DFT results

| formula | symmetry | system | functional | remark | result |
|---|---|---|---|---|---|
| Mo2 Nb2 W3(001) surface | C2/m | 14.0 Å film | PBE | doubtful: it includes the strain energy of another functional's geometry | specific surface energy 3.56 J m⁻² |
| PtSn2 | - | (111) film, about 11 Å thick, with In for the outermost Sn | PBE | - | theoretical energy gap 0.00 eV |